formula; space group; functional; remark; result
Ba-Ag-Sn compound BaAg₂Sn₂; I4/mmm; DFT (r2SCAN); metallic, and in good metals electrons carry most of the heat; "bulk over shear modulus 3.15; longitudinal sound speed 3.19 km/s; transverse sound speed 1.51 km/s; mean sound speed 1.70 km/s; Debye temperature 168 K; minimum lattice thermal conductivity 0.38 W/(m K)"
Hf-Zn-Ga compound Hf₂ZnGa₃; Cmmm; DFT (r2SCAN); -; "nearest neighbours (Ga–Ga) 2.74 Å; nearest neighbours (Hf–Ga) 2.77 Å; nearest neighbours (Zn–Ga) 2.84 Å"